{"compound": "cesium perbromate", "space_group": "I41/amd", "method": "DFT-r2SCAN", "mean Bader charge (Cs) [e]": 0.94, "mean Bader charge (Br) [e]": 2.81, "mean Bader charge (O) [e]": -0.94}
{"compound": "YNiP", "space_group": "P-6m2", "method": "DFT-r2SCAN", "mean Bader charge (Y) [e]": 1.77, "mean Bader charge (Ni) [e]": -0.50, "mean Bader charge (P) [e]": -1.27}
{"compound": "Au4GaSn", "space_group": "C2/m", "method": "DFT-r2SCAN", "mean Bader charge (Au) [e]": -0.40, "mean Bader charge (Ga) [e]": 0.76, "mean Bader charge (Sn) [e]": 0.84}
{"compound": "CaMg2Zn6", "space_group": "Immm", "method": "DFT-r2SCAN", "mean Bader charge (Ca) [e]": 1.33, "mean Bader charge (Mg) [e]": 1.54, "mean Bader charge (Zn) [e]": -0.73}